{"formula": "Y2BiS2", "sg": "I4/mmm", "xc": "GGA-PBEsol", "wavenumber of the lowest-lying optical phonon at the Brillouin zone centre (negative if imaginary) [cm-1]": 27.65}
{"formula": "Np", "sg": "P4/nmm, No. 129", "case": "+1% (001) biaxial strain", "xc": "r²SCAN", "wavenumber of the lowest-lying optical phonon at the Brillouin zone centre (negative if imaginary) [cm-1]": 83.05}
{"formula": "NaGeP", "sg": "P6₃mc, No. 186", "xc": "PET-MAD-S 1.6 (machine-learned potential)", "wavenumber of the lowest-lying optical phonon at the Brillouin zone centre (negative if imaginary) [cm-1]": 52.32}
{"formula": "LaIr₂In₉", "sg": "P6/mmm, No. 191", "xc": "MACE-MPA-0 (machine-learned potential)", "wavenumber of the lowest-lying optical phonon at the Brillouin zone centre (negative if imaginary) [cm-1]": 27.33}
{"formula": "Zn₃Bi₂", "sg": "P3̄m1, No. 164", "xc": "MACE-MPA-0 (machine-learned potential)", "wavenumber of the lowest-lying optical phonon at the Brillouin zone centre (negative if imaginary) [cm-1]": 35.71}
{"formula": "SrN6", "sg": "P21/m", "xc": "r²SCAN", "wavenumber of the lowest-lying optical phonon at the Brillouin zone centre (negative if imaginary) [cm-1]": 61.26}
{"formula": "FeIn2", "sg": "Fddd", "xc": "MACE-MPA-0 (machine-learned potential)", "remark": "not the ground state", "wavenumber of the lowest-lying optical phonon at the Brillouin zone centre (negative if imaginary) [cm-1]": -76.09}
{"formula": "RuCu₃Ti₅", "sg": "I4̄m2, No. 119", "xc": "PET-OMat-S (machine-learned potential)", "wavenumber of the lowest-lying optical phonon at the Brillouin zone centre (negative if imaginary) [cm-1]": -74.27}
{"formula": "ordered Cd₀.₆₂₅Hg₀.₃₇₅S₀.₈₇₅Te₀.₁₂₅", "sg": "Cm, No. 8", "xc": "PET-OMat-S (machine-learned potential)", "wavenumber of the lowest-lying optical phonon at the Brillouin zone centre (negative if imaginary) [cm-1]": 23.47}
{"formula": "CS₂", "sg": "P4₂/mnm, No. 136", "case": "at p = 1 GPa", "xc": "HSE06+D3", "wavenumber of the lowest-lying optical phonon at the Brillouin zone centre (negative if imaginary) [cm-1]": 53.38}
{"formula": "Hf₃IrPdIn₃", "sg": "P6̄, No. 174", "xc": "SevenNet-l3i5 (machine-learned potential)", "wavenumber of the lowest-lying optical phonon at the Brillouin zone centre (negative if imaginary) [cm-1]": 52.10}
{"formula": "LuCuO2", "sg": "R-3m", "xc": "GGA-PBEsol", "wavenumber of the lowest-lying optical phonon at the Brillouin zone centre (negative if imaginary) [cm-1]": 109.9}
{"formula": "CsMoSeO₆", "sg": "P312, No. 149", "xc": "MACE-MPA-0 (machine-learned potential)", "wavenumber of the lowest-lying optical phonon at the Brillouin zone centre (negative if imaginary) [cm-1]": -51.49}
{"formula": "AgIn3As2S2", "sg": "P-4m2", "xc": "PET-MAD-S 1.6 (machine-learned potential)", "wavenumber of the lowest-lying optical phonon at the Brillouin zone centre (negative if imaginary) [cm-1]": 29.38}
{"formula": "monoclinic HfO₂", "case": "-1.5% (001) biaxial strain", "lab value": "HfO2 (monoclinic, P21/c): refractive index = 1.88 (film, at 630 nm, sputtered 120 min, 410 nm thick, spectrophotometry); unstrained HfO2 (phase not stated): electronic permittivity = 4 (from refractive index squared)", "xc": "GGA-PBEsol", "wavenumber of the lowest-lying optical phonon at the Brillouin zone centre (negative if imaginary) [cm-1]": 95.89, "⟨ε_∞⟩": 4.892, "isotropically averaged refractive index n(λ → ∞)": 2.212}
{"formula": "Ti₄Ru₅Al", "sg": "P4/mmm, No. 123", "xc": "SevenNet-l3i5 (machine-learned potential)", "wavenumber of the lowest-lying optical phonon at the Brillouin zone centre (negative if imaginary) [cm-1]": 58.52}
{"formula": "Cl", "sg": "Cmce, No. 64", "case": "at p = 1.5 GPa", "xc": "PET-OMAD-S+D3(BJ) (machine-learned potential)", "remark": "doubtful: it relaxed to a cell whose proportions differ from the given one's by over 8%", "wavenumber of the lowest-lying optical phonon at the Brillouin zone centre (negative if imaginary) [cm-1]": 22.58}
{"formula": "CdNbPt2", "sg": "P4/mmm", "xc": "PET-OMAD-S (machine-learned potential)", "wavenumber of the lowest-lying optical phonon at the Brillouin zone centre (negative if imaginary) [cm-1]": 83.71}
{"formula": "Ta₄VFe₃", "sg": "I4/mmm, No. 139", "xc": "MACE-MPA-0 (machine-learned potential)", "wavenumber of the lowest-lying optical phonon at the Brillouin zone centre (negative if imaginary) [cm-1]": 57.79}
{"formula": "C₅H₁₂Cl₂N₄OZn", "sg": "P1̄, No. 2", "case": "at p = 3 GPa", "xc": "rVV10", "wavenumber of the lowest-lying optical phonon at the Brillouin zone centre (negative if imaginary) [cm-1]": 45.65}
{"formula": "W₂Cu₅Pt₇Pd₂", "sg": "I4̄2m, No. 121", "xc": "EAM (force field)", "wavenumber of the lowest-lying optical phonon at the Brillouin zone centre (negative if imaginary) [cm-1]": 61.48}
{"formula": "HfV₂NiSi₂", "sg": "R3̄m, No. 166", "xc": "SevenNet-l3i5 (machine-learned potential)", "remark": "doubtful: it relaxed to a cell whose proportions differ from the given one's by over 8%", "wavenumber of the lowest-lying optical phonon at the Brillouin zone centre (negative if imaginary) [cm-1]": 107.8}
{"formula": "Ag₂CuAl₂", "sg": "I4/mmm, No. 139", "xc": "SevenNet-0 (machine-learned potential)", "wavenumber of the lowest-lying optical phonon at the Brillouin zone centre (negative if imaginary) [cm-1]": 71.72}
{"formula": "Sr₄In₂C", "sg": "I4₁/amd, No. 141", "xc": "MACE-MPA-0 (machine-learned potential)", "wavenumber of the lowest-lying optical phonon at the Brillouin zone centre (negative if imaginary) [cm-1]": 38.14}